First-principles data

## LaPd4Ag(201) surface in Cmmm
r2SCAN meta-GGA results
E_surf: 1.2 J m⁻²

## thallium bismuth telluride in P6_3/mmc
r²SCAN+rVV10 results
lowest optic-mode frequency ω_opt,min: 26 cm^-1
wavenumber of the highest vibrational mode at the Brillouin zone center with TO–LO splitting: 138 cm^-1

## spinel magnesium cobaltite
r²SCAN+U+rVV10 results
net spin moment: 0.0 μ_B/atom

## Hf6Sn3SiO20 in P2/c
MPB, on r²SCAN with the gap of HSE06 results
shortest wavelength with anomalous dispersion in a waveguide: 529 nm

## BaPb2Si3O9 in C2/c
r2SCAN meta-GGA results
calculated energy gap: 4.2 eV

## stibioclaudetite (SbAsO3)
r²SCAN+rVV10 results
ΔE_f: -1.4 eV atom⁻¹

## Mg4RhPtAgCd in P4/mmm
r2SCAN meta-GGA results
compression modulus: 94 GPa

## Li2HgSiTe4 in I-42m
r²SCAN+rVV10 results
V/N: 30 Å3/atom

## ZnPt2O5 in Cc
Boltzmann equation in r²SCAN results
fractional contribution of intermode tunnelling to κ_ph at T = 300 K from the phonon Boltzmann equation in r2SCAN: 1.71 %
lattice thermal conductivity anisotropy ratio κ_max/κ_min at 300 K (BTE, r2SCAN): 1.46
lattice thermal conductivity along the least conductive direction at 300 K (BTE, r2SCAN): 10.04 W/(m·K)
mean relative phonon linewidth at 300 K (BTE, r2SCAN): 1.24 %
r2SCAN direction-averaged lattice thermal conductivity κ_L at 300 K: 12.3 W/(m·K)

## 211 MAX phase Zr2AlC
r2SCAN meta-GGA results
elastic shear modulus: 98 GPa
Young's modulus: 236 GPa

## CuAgP4 in P2_1, temperature: 600, carriers: holes, doping: 19
r2SCAN meta-GGA results
second-best-axis μ_p at 600 K computed with AMSET: 144 cm2/V·s
POP share of the total hole scattering rate at 600 K (pure crystal): 62 %
1/τ_POP (holes, pure crystal, 600 K): 13.1 per ps
hole drift mobility μ computed using AMSET at a carrier density of 10¹⁹ cm⁻³ and 600 K: 79 cm2/V·s
p-type conductivity at p = 10¹⁹ cm⁻³ and 600 K (AMSET): 127 S/cm
doping-optimised p-type AMSET power factor along the most favourable axis at 600 K: 106.6 μW/(cm K²)

## GaVO2(OH)2 in C2/m, temperature: 300
Boltzmann equation in r²SCAN+rVV10 results
remark: without scattering by spins
direction-averaged lattice contribution to the thermal conductivity at 300 K from Boltzmann transport theory at the r2SCAN level: 30.18 W/(m·K)
κ_lat along the lowest-conductivity axis (T = 300 K, r2SCAN+rVV10): 14.9 W/(m·K)
lattice thermal conductivity anisotropy ratio κ_max/κ_min at 300 K (BTE, r2SCAN): 2.62

## MgBe4S5 in P21
r²SCAN+rVV10 results
V/N: 16 Å3/atom

## aluminum antimonate in P-42_1m, gap: G0W0, wavelength: 589, thickness: 500
r²SCAN with independent particles and G0W0's gap, at long wavelengths results
independent-particle refractive index in the long-wavelength limit: 1.83
zero-frequency birefringence at the independent-particle level: 0.076

## Tl3LaS3 in P2_1/m
DD-RSH-CAM with spin-orbit coupling results
calculated DD-RSH-CAM direct–fundamental gap difference E_g,dir − E_g: 0.15 eV

## CoGaAl2 in Cmcm, (110) surface
r2SCAN meta-GGA results
E_surf: 1.4 J m⁻²